| crystal | symmetry | system | theory | calculated band-gap energy [eV] | experiment |
|---|---|---|---|---|---|
| chalcopyrite AgAlSe₂ | - | +2% uniaxial deformation along [100] | DFT (PBEsol) | 1.06 | unstrained AgAlSe2 (chalcopyrite, I-42d): band gap 2.55 eV |
| intermetallic FeCoAl₂ | Fm3̄m | at a pressure of 5 GPa | HSE12 | 0.00 | - |